Computed values

HSE06+D3(BJ) run on As₂Bi₄S₃ (P3̄m1), bromine substitutional on sulfur (BrS) (3-fold site), 1/12 substitution finished: substitution energy = 0.0 eV
PBEsol run on Ag₂Al₂SSe₃(100) (C2), 5.4 Å slab finished: surface energy = 0.8 J/m2
PBEsol run on Fe3Co4Pd3 (P3m1), Cu substituting for Pd (site 3 of 3), 16.7% Cu finished: lattice constant a = 2.589 Å, lattice constant c = 20.84 Å, mean distance from the doped site to its 12 nearest neighbours = 2.567 Å, change in volume per atom = -1.386 %
r2SCAN run on MgRu₂Sc₃ (P4/mmm) finished: formation energy = -0.5 eV/atom